Calculations on a complex of a B atom occupying a Si lattice site and a Mg atom occupying a Si lattice site (B_Si–Mg_Si) in β-silicon nitride (space group P63/m, No. 176) (charge 0, spin 1/2, about C1 symmetry, nucleus: N with 1 N at 1.44 Å and 3 Si at 1.88 to 2.03 Å, 1.44 Å from the atom with the most spin) with r²SCAN on HSE06 geometries (remark: in a test radical the isotropic part was over 25% off the all-electron value) yield a ¹⁴N Fermi contact hyperfine constant of 0.85 MHz and a ¹⁴N anisotropic hyperfine constant b (A∥ = a + 2b) of 3.15 MHz.
Calculations on H3O⁺-assisted cleavage of the V–O bond by HF in water for the VO(OH)2-OVO(OH)2 cluster model of V2O5 (3 extra explicit H2O, [preassociated etchant] = 1 M, via initial coordination of the entering group to the metal) with B3LYP-D4/C-PCM (remark: this method missed its lab check; the metal has fewer neighbors than in many solids, so may react far more easily than its film; the metal may hold too few waters; ωB97M-V's barriers on metals are below measured ones; forms with a further bridge, which can be much lower, were left out) yield a Gibbs free energy at 25 °C of the upper point relative to the lower point (points taken from the ωB97M-V barrier) of 35.1 kJ mol⁻¹.
Calculations on Ga on Al sites at the Σ9 (221)[1-10] STGB in fcc Al (one Ga atom per 0.48 nm² of GB area, tension normal to the GB at 0 K, lateral lattice parameters fixed, 80-site bicrystal, minimum width 5.6 Å, GB spacing 14 Å) with GGA-PBEsol (remark: not checked against measurements) yield a last normal stress before it first gives way of 8.6 GPa.
Calculations on brittle cleavage parallel to the (001) crystallographic plane of niobium phosphide (NbP) (space group I41md, No. 109) (NbAs prototype, cleavage through the 1.91 Å interlayer gap, complementary Nb and P terminations) with r²SCAN (remark: r2SCAN probably overstates the clean faces' magnetism) yield a normal traction T_n at rigid opening δ = 0.15 Å of 17.2 GPa, a normal traction T_n at rigid opening δ = 0.3 Å of 27.5 GPa, a normal traction T_n at rigid opening δ = 0.45 Å of 32.1 GPa, a normal traction T_n at rigid opening δ = 0.6 Å of 33.1 GPa, a normal traction T_n at rigid opening δ = 0.8 Å of 31.2 GPa and a normal traction T_n at rigid opening δ = 1.05 Å of 26.2 GPa.
With RPBE, we obtain for tantalum trialuminide (TaAl3) (space group I4/mmm, No. 139) (D022 structure, [101] tensile loading, all other stress components relaxed to zero) a tensile Cauchy stress σ at a strain of 15% of 17.4 GPa and a tensile Cauchy stress σ at a strain of 17.5% of 17.0 GPa.
Calculations on AlP:C (F-43m, N_C = 3.8×10²⁰ cm⁻³, 1.56% of Al sites) (neutral dopants arranged periodically, fixed undoped r2SCAN cell, without spin-orbit interaction) with LAK on r²SCAN geometries (remark: not checked against measurements) yield a mag. moment/dopant of 0.95 μB, a μ(C) of 0.13 μB and a magnetization on the sites adjacent to C of 0.17 μB.
Calculations on an O atom (neighbours Ga at 1.87 Å (which has 4 O), Ga at 1.88 Å (5 O), In at 2.22 Å (6 O), Zn at 2.37 Å (4 O)) in low-density a-InGaZnO4 (ρ = 5.24 g/cm³) (quenched structure 6, no defects, broadening of 1 eV, energy axis shifted so the ZnO peak matches experiment) with LAK with a full core hole on r²SCAN geometries (remark: not checked against measurements; a learned potential made the glass) yield an O K-edge XANES peak height (absolute cross section, peak 1 of 2) of 0.99 Mb and a cross section at the 2nd of 2 maxima in the O K-edge NEXAFS of 1.18 Mb.
Calculations on the fragmentation of surface-bound Rh(CH2CHCH2)(CO)2 into surface-bound Rh(CO)2 and CH2CHCH2 on the (111) face of rhodium initially covered by 2.0 CH2CHCH2/nm² (surface cell area 1.01 nm²) with r²SCAN+rVV10//rev-vdW-DF2 (remark: the same calculation in rev-vdW-DF2 missed its lab check on clean surfaces' barriers; the layer rearranges into a higher form than its reference, and a lower one may exist; DFT didn't follow the whole path; the slab's lower magnetic state isn't used) yield an activation barrier relative to the adsorbed reactant of 0.98 eV, an E_TS relative to the gas-phase reactant of -2.73 eV and an E_TS(covered) − E_TS(clean), both relative to the gas phase of 0.55 eV.
With ωB97M-V//ωB97X-D3(BJ), we obtain for the gas-phase proton-transfer reaction TiI4 + CH3SH → Ti(CH3S)I3 + HI (remark: this method missed its lab check on transition metals' reaction enthalpies) a heat of reaction ΔH at 298 K of 30.8 kJ mol⁻¹, a reaction free energy ΔG at 100 °C and 1 bar of 29.3 kJ mol⁻¹, a reaction free energy ΔG at 200 °C and 1 bar of 29.0 kJ mol⁻¹, a reaction free energy ΔG at 300 °C and 1 bar of 28.6 kJ mol⁻¹ and a reaction free energy ΔG at 400 °C and 1 bar of 28.1 kJ mol⁻¹.
Calculations on an ordered monolayer of the thiol C12H23F3S (R-SH → RS* + H*, R = 12,12,12-trifluorododecyl, H* on a surface anion) on unmodified ZrO2(-111) in the monoclinic phase with BEEF-vdW on rev-vdW-DF2 geometries (remark: not checked against measurements; a small difference, which magnifies errors; at one density or more, protons moved, so the layer isn't quite the equation's product) yield a differential reaction energy per molecule from 2.25 to 4.51 molecules/nm² (negative = favorable) of -0.2 eV.
With LC-ωPBE-D3(BJ)/SMD//B3LYP-D4, we obtain for the aqueous cleavage of the Si-O bond of Si(OH)2F-OSiH3 (a cluster model of SiO2) by H3PO4 (6 further explicit waters, etchant at 1 mol/L, an alternative to the lowest path found, associative path) (remark: this method missed its lab check) an activation free energy at 25 °C (largest rise from the reactants or any earlier minimum) of 65.1 kJ mol⁻¹.
With collision-limit rate theory on ωB97M-V//ωB97X-D3(BJ), we obtain for the gas-phase ligand exchange AlF3 + Ga(CH3)3 → Al(CH3)F2 + Ga(CH3)2F (remark: not checked against measurements; no saddle was found, and the real rate may be far lower; the pair may be trapped as a complex) a log10 of an upper limit on the reaction probability per collision at 100 °C in the high-pressure limit of -3.2, a log10 of an upper limit on the reaction probability per collision at 200 °C in the high-pressure limit of -2.3, a log10 of an upper limit on the reaction probability per collision at 300 °C in the high-pressure limit of -1.7 and a log10 of an upper limit on the reaction probability per collision at 400 °C in the high-pressure limit of -1.3.
Calculations on a Ga vacancy (V_Ga) in zinc-blende gallium antimonide (total spin moment of 2 μB in the -1 charge state and 1 μB in the -2 charge state) with DD-r²SCAN (remark: the spin is unsure; depends on the cell's size) yield an E(-1/-2) - E_VBM of 0.32 eV and an E_CBM - E(-1/-2) of 0.39 eV.
With transition-state theory on r²SCAN+rVV10, we obtain for the etch step Cl2(g) → Cl (on a further Ge) + Cl (on a further Si), with the surface's Ge-Si parted (the first reaction of Cl2 near the Si-Ge dimer bond of (*GeH)(*Si)2SiH) on (100) surface of Si0.5Ge0.5 in the 2×1 reconstruction with one H at each end of every dimer (at a site with one Si that starts bonded to H at 1.49, Si at 2.35, Si at 2.36 and Ge at 2.46 Å, 1.22 nm² cell) (remark: this method missed its lab check on barriers; a lower path may exist; another bond may react more easily; one random arrangement of the alloy) a log base 10 of the number of barrier crossings per second per open site from the gas at 25 °C and 1 Torr of 0.7, a log base 10 of the number of barrier crossings per second per open site from the gas at 250 °C and 1 Torr of 1.4, a log base 10 of the number of barrier crossings per second per open site from the gas at 600 °C and 1 Torr of 1.9, a log10 of the elementary-step rate constant in s⁻¹ from the adsorbed state at T = 25 °C of 6.7, a log10 of the elementary-step rate constant in s⁻¹ from the adsorbed state at T = 250 °C of 8.8 and a log10 of the elementary-step rate constant in s⁻¹ from the adsorbed state at T = 600 °C of 10.0.
Calculations on wz-ZnO with a cation-site Co concentration of 33.3% (σ = 0, single SQS configuration, Zn32Co16O48) with HSE (remark: not checked against measurements; an electronic state is unsure) yield a static dielectric constant perpendicular to c at fixed strain of 8.10 and a low-frequency dielectric constant for E ∥ c, clamped cell of 8.75.
Calculations on the reaction Ru(cymene)(chd)* → Ru(chd)* + cymene* on Ru(0001) precovered with 3.8 NH per nm² (1.59 nm² cell, chd: 1,3-cyclohexadiene, cymene: p-cymene) with harmonic transition-state theory on RPBE//rev-vdW-DF2 (remark: DFT didn't follow the whole path; the saddle is mainly another motion than the bond's breaking; may be too fast, as any rise to the separated fragments isn't counted; the reactant is unbound in this method, so this means little) yield a log10 of the forward rate constant in s⁻¹ at 200 °C of -11.8, a log10 of the forward rate constant in s⁻¹ at 300 °C of -7.6 and a log10 of the forward rate constant in s⁻¹ at 400 °C of -4.6.